First-principles data

r2SCAN+D3(BJ) predicts that ZrPt$_{2}$SSe$_{5}$ in P3m1 (+0.75% axial strain in the [0001] direction) has an electronic density of states near the Fermi level (within about 0.2 eV) of 0.097 states/eV per atom. HSE03 gives NbRu$_{2}$Ni in P4/mmm an electronic density of states near the Fermi level (within about 0.2 eV) of 0.590 states/eV per atom and a mean carrier speed at the Fermi energy of 5.775 10⁵ m/s. r2SCAN+SOC predicts that hcp Pt in P63/mmc (remark: doubtful) has an electronic density of states near the Fermi level (within about 0.2 eV) of 1.440 states/eV per atom. DFT-LDA gives Lu$_{4}$Au$_{3}$Li in P4/mmm (using the Y$_{4}$Au$_{3}$Li cell parameters) an electronic density of states near the Fermi level (within about 0.2 eV) of 0.534 states/eV per atom. TPSS predicts that Heusler NbNi$_{2}$Ga in Fm$\bar{3}$m has an electronic density of states near the Fermi level (within about 0.2 eV) of 0.595 states/eV per atom and a mean carrier speed at the Fermi energy of 3.265 10⁵ m/s. DFT (r2SCAN) predicts that Ti$_{5}$Al$_{2}$ in C2/m (remark: doubtful: the average over energy may be far from the value at the Fermi level itself, and can even change the other way) has an electronic density of states near the Fermi level (within about 0.2 eV) of 0.931 states/eV per atom. r2SCAN+D3(BJ) gives TiSnS$_{2}$Se$_{2}$ in Pm (at 4 GPa) an electronic density of states near the Fermi level (within about 0.2 eV) of 0.198 states/eV per atom. DFT (PBEsol) gives AgCuSn in Imm2 an electronic density of states near the Fermi level (within about 0.2 eV) of 0.305 states/eV per atom, a mean carrier speed at the Fermi energy of 10.04 10⁵ m/s, a modulus of rigidity (Hill average) of 17.11 GPa, a Young's modulus (Voigt–Reuss–Hill average) of 48.52 GPa, a direction-averaged Drude plasma frequency of 7.661 eV and a ρ$_{0λ}$ averaged over transport directions of 9.974 10⁻¹⁶ Ω m². SCAN+rVV10 gives hexagonal chromium heminitride an electronic density of states near the Fermi level (within about 0.2 eV) of 0.968 states/eV per atom. DFT (r2SCAN) predicts that Ca$_{2}$AuAg in Fm$\bar{3}$m has an electronic density of states near the Fermi level (within about 0.2 eV) of 0.689 states/eV per atom, a mean carrier speed at the Fermi energy of 6.544 10⁵ m/s, a direction-averaged Drude plasma frequency of 6.318 eV and a ρ$_{0λ}$ averaged over transport directions of 9.554 10⁻¹⁶ Ω m². HISS gives LaScAl$_{2}$ in Fm$\bar{3}$m an electronic density of states near the Fermi level (within about 0.2 eV) of 0.321 states/eV per atom and a mean carrier speed at the Fermi energy of 5.797 10⁵ m/s. DFT (r2SCAN) predicts that ZrTiTa$_{2}$Mo$_{6}$ in Amm2 (-1.5% equibiaxial strain in (001)) has an electronic density of states near the Fermi level (within about 0.2 eV) of 0.807 states/eV per atom, a total energy per atom referenced to zero strain of 7.383 meV/atom and a ⟨σ$_{∥}$⟩ (tension positive) of -4.814 GPa. DFT (r2SCAN) gives ScGe$_{2}$BiSe$_{5}$ in P3m1 an electronic density of states near the Fermi level (within about 0.2 eV) of 0.203 states/eV per atom. vdW-DF3-opt2 predicts that BeCuGe$_{2}$As$_{4}$ in I$\bar{4}$2m has an electronic density of states near the Fermi level (within about 0.2 eV) of 0.382 states/eV per atom. DFT (PBEsol) gives Ba$_{2}$Sr$_{2}$Ag in P4/mmm (using the Ba$_{2}$Sr$_{2}$Cu cell parameters) an electronic density of states near the Fermi level (within about 0.2 eV) of 1.019 states/eV per atom, a direction-averaged Drude plasma frequency of 2.400 eV, a basal-plane Drude plasma energy ħω_p of 2.432 eV, a Drude plasma energy ħω_p along the c axis of 2.336 eV, a ρ$_{0λ}$ averaged over transport directions of 28.19 10⁻¹⁶ Ω m² and a ρ$_{0λ}$ within the basal plane of 28.45 10⁻¹⁶ Ω m². DFT (PBEsol) gives ScZrCuZn in P4mm (using the ScZrAuZn cell parameters) an electronic density of states near the Fermi level (within about 0.2 eV) of 1.264 states/eV per atom, a mean carrier speed at the Fermi energy of 1.831 10⁵ m/s, a direction-averaged Drude plasma frequency of 3.073 eV, a basal-plane Drude plasma energy ħω_p of 2.824 eV, a Drude plasma energy ħω_p along the c axis of 3.519 eV and a ρ$_{0λ}$ averaged over transport directions of 12.32 10⁻¹⁶ Ω m².